Simulation summary

Compound  Symmetry  Case  Method  Remark  Result
bare Ag(111)  -  ordered monolayer of the alkyne C20H38 (R-C≡CH → RCC* + ½ H2, R = octadecyl), 3.97 molecules per nm², 2 per cell  rev-vdW-DF2  this kind of calculation missed its lab check  d_SAM (top uncoated-surface atom to top adsorbate atom, excl. H) 17.9 Å
free-standing (111) slab of polar orthorhombic (Pca21) ZrO2 with 3 cation layers  -  c as the polar axis, uptake of 4 H2O per surface plus transfer of 1 H⁺ from the positive to the negative surface, cell area 46 Å²  r²SCAN+rVV10  not checked against measurements; some molecules are loosely bound and turn easily; sensitive to the arrangement of H  vacuum level difference between the polar faces (positive minus negative) 0.72 eV
hydrogen-terminated Si(001)-2×1 surface, in-plane strain +1.5% (positive = tensile)  -  neutral Te atom on Si's site, 2.44 nm² supercell  rev-vdW-DF2//r²SCAN+rVV10  r2SCAN+rVV10 missed its lab check  E_seg (layer 9 → layer 1), with that site's H released as ½ H2(g), negative if favorable -1.44 eV
amorphous In-Ga-Zn-O (In:Ga:Zn = 1:4:1)  -  Ga atom (bonded to 4 O; 2.69 Å from the defect) at an O vacancy holding two H (charge +2; as one H on metal and a hydroxyl; the missing O was bonded to 3 Ga and 1 Zn; nearest metals Ga at 1.8 Å, Ga at 2.0 Å, Ga at 2.4 Å, Zn at 2.7 Å and Ga at 3.5 Å)  r2SCAN  not checked against measurements; a learned potential made the glass; without the cell's charged background, about 0.2 eV higher per unit of positive charge; with the core hole its sign may differ  Ga 1s XPS binding energy shift (initial-state approximation) referenced to the mean of all Ga sites in the defect-free film -0.21 eV; Ga 1s binding energy shift without final-state effects, relative to the same atom in the absence of the defect 0.29 eV
HfSi  Pnma, #62  one excess Hf atom, having replaced one Si by kick-out, that Si pushed off its site  r2SCAN  -  Ω_rel (supercell size: 192 sites) 33.0 Å3; minimum interatomic distance between the defect atom and Si 2.44 Å; net atomic charge of the Hf defect atom from Bader analysis 0.69 e
amorphous In-Ga-Zn-O (In:Ga:Zn = 3:2:1)  -  O atom (bonded to 1 In and 2 Ga at 1.84 to 2.15 Å), non-defective cell, melt-quench realization 8  r²SCAN with semicore states  such values missed their lab check; a learned potential made the glass  ¹⁷O QCC (C_Q) 5.50 MHz
OH-terminated α-cristobalite SiO2(101) with 4.9 single Si-OH groups per nm²  -  band of the twist of CH2 bonded to two C (the higher in wavenumber of 2 such; one mode per cell) at the reacting site after the step O-H* + SiMe3(NC4H8) → O-SiMe2(NC4H8)* + CH4, 1.6 nm² surface cell  rev-vdW-DF2  not checked against measurements; the product may have lower forms  infrared intensity I⊥ (per cell, field perpendicular to the surface plane) 0.3 km/mol
indium gallium oxide (amorphous, 1 In per 2 Ga)  -  Ga atom (bonded to 4 O; 3.59 Å from the defect) at an O vacancy holding two H (charge +2; as one H on metal and a hydroxyl; the missing O was bonded to 1 In and 2 Ga; nearest metals Ga at 1.9 Å, In at 2.2 Å, Ga at 2.5 Å, Ga at 2.8 Å and Ga at 3.6 Å)  r2SCAN  not checked against measurements; a learned potential made the glass; without the cell's charged background, about 0.2 eV higher per unit of positive charge; with the core hole its sign may differ  Ga 1s XPS binding energy shift (initial-state approximation) referenced to the mean of all Ga sites in the defect-free film 0.35 eV; Ga 1s binding energy shift without final-state effects, relative to the same atom in the absence of the defect 0.17 eV
adlayer of Cp on Al/Cu-terminated η2-CuAl(001) (axes b < c < a)  -  supercell area of 1.23 nm²  optB88-vdW//rev-vdW-DF2  not checked against measurements  integral formation energy per adsorbate at 0.8 nm⁻², CH4(g)/H2(g) references 4.68 eV; integral formation energy per adsorbate at 1.6 nm⁻², CH4(g)/H2(g) references 4.74 eV; integral formation energy per adsorbate at 2.4 nm⁻², CH4(g)/H2(g) references 4.74 eV; integral formation energy per adsorbate at 3.2 nm⁻², CH4(g)/H2(g) references 4.89 eV; integral formation energy per adsorbate at 4.1 nm⁻², CH4(g)/H2(g) references 5.20 eV; integral formation energy per adsorbate at 4.9 nm⁻², CH4(g)/H2(g) references 5.44 eV
amorphous In-Ga-Zn-O (In:Ga:Zn = 4:1:1)  -  O atom (bonded to 2 In and 1 Ga; 3.01 Å from the defect) at an O vacancy holding one H (charge +1; as H on metal; the missing O was bonded to 3 In and 1 Zn; nearest metals In at 2.2 Å, In at 2.3 Å, Zn at 2.5 Å, In at 2.6 Å and Ga at 3.3 Å)  HSE06 on r²SCAN geometries  such values missed their lab check; a learned potential made the glass  ¹⁷O QCC (C_Q) 5.05 MHz
Ti–N bond cleavage in TiF3-NHTi(OH)3 (a cluster model of the oxidized titanium nitride surface) by F⁻ in aqueous solution  -  1 M etchant, 3 more waters treated explicitly, bond from the metal to the incoming group forms first  ωB97M-V/C-PCM//B3LYP-D4  this method missed its lab check; includes the metal's uptake of water; the metal may hold too few waters; forms with a further bridge, which can be much lower, were left out  ΔGRC relative to isolated reactants (T = 25 °C) -90.2 kJ mol⁻¹; G(TS1) − G(separated reactants) for Ti–F formation at 25 °C -53.1 kJ mol⁻¹; intermediate free energy referenced to the free reactants (bond not yet broken, entering group other than water bonded to the metal, 25 °C) -119.9 kJ mol⁻¹; Gibbs free energy change from the separated reactants to the product complex at 25 °C -173.7 kJ mol⁻¹
hexagonal La2O3  -  defect pair of Si on the La site and an interstitial H atom, charge state +1, total spin 1/2, approximate point group C1  PBEsol on HSE06 geometries  this charge is never the stable one; probably depends on the cell's size  total spin population on the H atoms 0.00 electrons; total spin population on the La atoms 0.58 electrons; total spin population on the O atoms 0.41 electrons; total spin population on the Si atoms 0.00 electrons
bare tetragonal SrTiO3(001), TiO2-ended  -  ordered monolayer of the phosphonic acid C10H6F17O3P (R-PO(OH)2 → RPO3H* + H*, R = 1H,1H,2H,2H-perfluorodecyl, H* on a surface anion), coverage 3.3 molecules nm⁻², 1 per surface cell  BEEF-vdW on rev-vdW-DF2 geometries  this kind of calculation missed its lab check; such changes were mostly too negative  vacuum level shift ΔE_vac on coating, excluding band bending 1.04 eV
TiO2 in the rutile structure with Ti partially replaced by Pb and Ta (1 and 2, respectively, in 16 formula units)  -  most stable of the configurations tested, unstressed P1 structure, axes as in ideal rutile with a ≤ b  r²SCAN+rVV10  this method missed its lab check; the rutile cell can't hold a distortion that may lower it; the cell is polar, so this may be a frozen ferroelectric's response; the gap is narrow, which makes responses unsure; undoped rutile TiO2 comes out much too soft  relative contribution of the soft mode to the lattice dielectric constant along a 0.16; fraction of the b-axis ionic permittivity due to the soft mode 0.12; Δε_soft/ε_ion along c 0.39
WC  P-6m2, #187  WC-type, (10-10)[0001] shear, other stress components relaxed  r2SCAN  this method missed its lab check  ideal shear strength τ_max (first peak of true stress vs. strain) 34.3 GPa; τ_ideal/G 0.108
bare β-Ga2O3(010)  -  top Ga atom (originally bonded to 3 O) carrying 1 dmae (the surface has 1 H on its O atoms; dmae = 2-dimethylaminoethoxide), 1.37 nm² cell  r²SCAN+rVV10  the surface is metastable, as it has a lower form  Bader atomic charge of Ga 1.89 e; combined Bader charge of the ligands -0.49 e; outward atomic displacement of Ga 0.28 Å; smallest bond length linking the gallium atom to the surface 1.81 Å; CN of Ga to the surface (remaining bonds, excluding ligands) 2